Q: What does PBEsol give for HgZnCdSe3 (space group No. 9)?
A: The GH is 18.55 GPa, the VRH-averaged elastic modulus E is 50.09 GPa, the highest Γ-point phonon frequency of the simulation cell is 210.7 cm-1, the energy relative to the composition-weighted average of HgZn2Se3 and HgCd2Se3 in their Cc forms is 1.832 meV per atom, the polycrystalline Poisson's ratio ν (Hill average) is 0.350 and the polycrystalline longitudinal elastic wave velocity vl is 3.519 km s⁻¹.

Task: estimate the MACE-MPA-0 (machine-learned potential) result for ordered Sn1.5Si1.5Pb (space group No. 38).
Answer: GH 9.09 GPa, VRH-averaged elastic modulus E 25.25 GPa, highest Γ-point phonon frequency of the simulation cell 307.9 cm-1, polycrystalline Poisson's ratio ν (Hill average) 0.390, polycrystalline longitudinal elastic wave velocity vl 2.952 km s⁻¹ and polycrystalline shear wave velocity 1.255 km s⁻¹